{"formula": "hexagonal Te2 Ti6 Zn1", "sg": "#189", "case": "(10-10) surface plane, film 6.1 angstroms in thickness", "xc": "HSE06", "remark": "doubtful: it includes the strain energy of another functional's geometry", "surface energy [J/m2]": 1.42}
{"formula": "Sc5Au4In", "sg": "P4/mmm", "case": "neutral Sc-on-Au antisite (site 1 of 2), 40-atom cell", "xc": "r²SCAN", "mean outward shift of the defect site's first shell of neighbours [Å]": 0.125, "largest shift of a host atom [Å]": 0.445}
{"formula": "monoclinic Ag2 Cu7", "sg": "#12", "case": "neutral V_{Cu} (next to 4 Ag and 7 Cu), periodic cell with 27 atoms", "xc": "r²SCAN", "density of states within about 0.4 eV of the Fermi level [states/eV per atom]": 0.289}
{"formula": "orthorhombic Mo1 S3 Ta1 Te1", "sg": "#44", "xc": "r2SCAN+rVV10", "density of states within about 0.4 eV of the Fermi level [states/eV per atom]": 0.304}
{"formula": "CaCrP2O7", "sg": "P-1", "case": "neutral O vacancy (site 2 of 7), 44-atom cell", "xc": "HSEsol", "remark": "not the ground state", "theoretical widest gap near the Fermi level [eV]": 3.962, "theoretical gap between filled and empty levels [eV]": 3.962, "net spin moment of the cell [μB]": 16, "largest spin moment on one atom [μB]": 3.327}
{"formula": "triclinic As13 Br2 La26 Te11", "sg": "#1", "case": "well-separated dopants", "xc": "HSE06", "remark": "doubtful: it includes the strain energy of another functional's geometry", "interaction energy of the pair (negative for attraction) [eV]": 0.004}
{"formula": "tetragonal Al5 P1 Sb4", "sg": "#82", "case": "neutral V_{Sb}, 40-atom simulation cell, with respect to the elemental phases", "xc": "vdW-DF-cx", "remark": "doubtful: it includes the strain energy of another functional's geometry", "formation energy [eV]": 3.13}
{"formula": "monoclinic Mg3 Pd1 Zn1", "sg": "#12", "case": "(001) surface plane, film 11.3 angstroms in thickness", "xc": "MS-B86bl", "work function [eV]": 3.60}
{"formula": "tetragonal Ga2 Mo1 Nb2", "sg": "#127", "xc": "r²SCAN", "formation energy [eV/atom]": -0.34}
{"formula": "Ni2CuAg5Al2", "sg": "Pm", "xc": "MS-B86bl", "magnetic moment [μB/atom]": 0.08}
{"formula": "trigonal Ge1 In2 La3", "sg": "#164", "case": "(10-10) surface plane, film 14.0 angstroms in thickness", "xc": "AM05", "remark": "doubtful: it includes the strain energy of another functional's geometry", "surface energy [J/m2]": 0.99}
{"formula": "monoclinic Ge2 Mo1 Si4 Ta2", "sg": "#5", "case": "neutral V_{Si} (next to 2 Ge, 3 Mo, 3 Si and 2 Ta), 27-atom simulation cell, with respect to the elemental phases", "xc": "r²SCAN", "formation energy [eV]": 1.29}
{"formula": "hexagonal As1 Lu1 Pt1", "sg": "#194", "case": "Au_{Pt}, 1 out of 12", "xc": "HSE06", "remark": "doubtful", "substitution energy [eV]": 1.17}
{"formula": "AuBiTe", "sg": "P213", "xc": "r²SCAN", "formation energy [eV/atom]": -0.08}
{"formula": "cubic Hf2 Mo1 Pd1", "sg": "#225", "case": "neutral Hf_{Mo}, 32-atom simulation cell, with respect to the elemental phases", "xc": "PBEsol", "formation energy [eV]": 1.36}
{"formula": "monoclinic Rh1 S3 Sb1", "sg": "#11", "case": "2D sheet, 3L", "xc": "r2SCAN+D3(BJ)", "cleavage energy [J/m2]": 0.36}